Calculated properties

1. tetragonal zircon bismuth vanadate [I4$_{1}$/amd, #141], P incorporated on the O sublattice ($\mathrm{P_{O}}$), sublattice concentration 1/24: HSE06 hybrid DFT substitutional energy 5.47 eV